formula, symmetry, case, theory, result
ordered Zn₀.₅Hg₀.₅SiO₃, R3, -, SevenNet-l3i5+D3(BJ) (machine-learned potential), c44 62.32 GPa; Poisson's ratio from the Hill-averaged bulk and shear moduli 0.325; polycrystalline P-wave velocity 6.967 km s⁻¹; vt (polycrystal) 3.546 km s⁻¹; elastic Debye temperature θD 565.3 K
Hf₂TiSe₆ (hafnium titanium selenide), R3̄, +1.5% biaxial strain in the (0001) plane, r2SCAN+D3(BJ), length of lattice vector a 6.483 Å; lattice parameter c 18.30 Å; density 6.570 g/cm^3; mean nearest-neighbour distance 2.607 Å; shortest Ti nearest-neighbour distance 2.590 Å; longest Ti–neighbour distance in the first coordination sphere 2.590 Å